Ta migration along the coincidence-lattice interface of Cu(111) with Si-terminated 3C-SiC(111), 13:9 surface unit cells, twist angle 13.9°, in-plane strain in SiC of -1.4% and -1.4%
functional: PBEsol
remark: the same calculation in r2SCAN missed its lab check; an idealized interface
migration energy of the substitutional tantalum–copper vacancy complex along [-101]: 2.03 eV
migration energy of the substitutional tantalum–copper vacancy complex along [1-21]: 2.03 eV